{"compound": "thortveitite-type In2Ge2O7", "method": "ωB97X", "calculated widest gap in the density of states around E_F [eV]": 8.724, "calculated HOMO-LUMO gap [eV]": 8.724, "experiment": "band gap 4.43 eV"}
{"compound": "Cd6HgS6Se", "space_group": "#160", "system": "neutral cadmium-site vacancy (site 4 of 6), supercell of 42 atoms", "method": "DFT (PBEsol)", "mean outward relaxation of the nearest neighbours around the defect [Å]": -0.103, "maximum displacement of a host atom from its unrelaxed position [Å]": 0.164}
{"compound": "LaCuS2(11-20) slab", "space_group": "#156", "system": "thickness t = 8.1 Å", "method": "r2SCAN meta-GGA", "electron affinity χ [eV]": 2.23}
{"compound": "Sr5BiAs2", "space_group": "Fmmm", "system": "Ni substituting for As, 1 in 8", "method": "DFT (PBEsol)", "ΔE_sub [eV]": 3.38}
{"compound": "LiAlSe2(110) slab", "space_group": "#122", "system": "thickness t = 8.3 Å", "method": "TM", "ionization energy [eV]": 6.18}
{"compound": "Zr2TaSe5Te", "space_group": "Cm", "method": "r²SCAN+D3(BJ)", "lattice constant a [Å]": 19.29, "length of lattice vector b [Å]": 3.698, "unit-cell parameter c [Å]": 6.370, "ρ_calc [g/cm³]": 6.476, "average nearest-neighbor distance ⟨d_NN⟩ [Å]": 2.656, "conventional unit-cell parameter β [degrees]": 90.04}
{"compound": "CaIrGa3", "space_group": "#107", "method": "r²SCAN-L", "near-Fermi-level density of states (DOS, window half-width ≈ 0.2 eV) [states/eV per atom]": 0.474}
{"compound": "CoNb3S6", "space_group": "P6322", "method": "r2SCAN meta-GGA", "lattice constant a [Å]": 5.760, "unit-cell parameter c [Å]": 11.66, "experiment": "a = 5.768, c = 11.886 Å (ordered 2s-NbS2 superstructure, X-ray powder diffraction)"}